First-principles data

Crystal  Space group  Case  Method  Substitution energy [eV]
LiIrSn₄  Fmmm  Cu at the Li position, substituted fraction x = 1/4  r²SCAN  1.3